Calculated properties

r²SCAN gives ordered Sr0.5Ca0.5InAlTe2Se2 (space group P2, no. 3) a volume of 31.6 Å³/atom.

SOGGA predicts that Sn2Sc6S (space group P-3m1, no. 164) has a volume of 21.1 Å³/atom.